Calculated properties

Nb1 W2 (space group Cmme, no. 67); DFT (LDA); density of states within about 0.2 eV of the Fermi energy: 0.497 states/eV per atom
Fe1 In2 Ru1 Sc2 (space group Amm2, no. 38), +2.4% uniaxial strain parallel to [100]; hybrid DFT (HSE06); volume per atom: 18 Å3/atom